DFT results

compound	symmetry	system	theory	result
HfWS2Te2	P3m1, trigonal	-	DFT (r2SCAN)	density of states within about 0.2 eV of the Fermi energy 0.305 states/eV per atom
Ti2S	P63/mmc, hexagonal	-	SCAN	density of states within about 0.2 eV of the Fermi energy 0.671 states/eV per atom
SrPdCuGe2	I-4m2	at 4 GPa	DFT-PBEsol	density of states within about 0.2 eV of the Fermi energy 0.469 states/eV per atom
Ti2MoSn	Ama2	-	DFT (r2SCAN)	density of states within about 0.2 eV of the Fermi energy 1.247 states/eV per atom
WC-type molybdenum monophosphide	-	-	r²SCAN+D3(BJ)-ATM	density of states within about 0.2 eV of the Fermi energy 0.368 states/eV per atom; mean Fermi speed 6.457 10⁵ m/s; directionally averaged bare plasma frequency 5.590 eV; bare in-plane plasma frequency ωp,ab 5.277 eV; c-axis unscreened plasma energy 6.168 eV; direction-averaged ρλ 11.26 10⁻¹⁶ Ω m²
Sc2AuAl	P4/mmm	-	DFT (r2SCAN)	density of states within about 0.2 eV of the Fermi energy 0.532 states/eV per atom; mean Fermi speed 4.340 10⁵ m/s; directionally averaged bare plasma frequency 4.263 eV; bare in-plane plasma frequency ωp,ab 3.986 eV; c-axis unscreened plasma energy 4.770 eV; direction-averaged ρλ 14.66 10⁻¹⁶ Ω m²
BePbSb2	I-42d, tetragonal	(100) biaxial strain, ε = -1%	r²SCAN+D3(BJ)	density of states within about 0.2 eV of the Fermi energy 0.104 states/eV per atom; strain-induced change in total energy 1.404 meV per atom; average in-plane stress (σxx + σyy)/2 (tensile > 0) -0.772 GPa
AuPd2Sn	P4/mmm, tetragonal	-	DFT (LDA)	density of states within about 0.2 eV of the Fermi energy 0.607 states/eV per atom; mean Fermi speed 4.592 10⁵ m/s
RbCu4P3	R-3m, rhombohedral	-	DFT (r2SCAN)	density of states within about 0.2 eV of the Fermi energy 0.445 states/eV per atom
Au	R-3m	-	vdW-DF3-opt2	density of states within about 0.2 eV of the Fermi energy 0.293 states/eV per atom; mean Fermi speed 12.86 10⁵ m/s
romarchite (tin(II) oxide)	-	uniaxial ε_[110] = -3%, ε⊥ = 0	DFT (r2SCAN)	density of states within about 0.2 eV of the Fermi energy 0.048 states/eV per atom
LaCeIr2Ga6	Amm2	+1% biaxial strain in the (001) plane	SOGGA	density of states within about 0.2 eV of the Fermi energy 0.946 states/eV per atom; strain-induced change in total energy 1.222 meV per atom; average in-plane stress (σxx + σyy)/2 (tensile > 0) 0.927 GPa
YC6	R-3m	-	DFT-PBEsol	density of states within about 0.2 eV of the Fermi energy 0.223 states/eV per atom
Ti4Zn3	P6/mmm	-	DFT-PBEsol	density of states within about 0.2 eV of the Fermi energy 1.226 states/eV per atom; VRH shear modulus G 59.78 GPa; Young's modulus (Voigt–Reuss–Hill average) 154.5 GPa; elastic constant C11 211.5 GPa; elastic constant C12 87.67 GPa; elastic constant C13 79.67 GPa
YAu2Al	Fm-3m, cubic	using the ZrAu2Al cell parameters	hybrid DFT (HSE06)	density of states within about 0.2 eV of the Fermi energy 0.319 states/eV per atom; mean Fermi speed 9.876 10⁵ m/s
Y3Ga	Pm-3m, cubic	-	DFT (r2SCAN)	density of states within about 0.2 eV of the Fermi energy 1.219 states/eV per atom; mean Fermi speed 2.930 10⁵ m/s; directionally averaged bare plasma frequency 3.780 eV; direction-averaged ρλ 12.43 10⁻¹⁶ Ω m²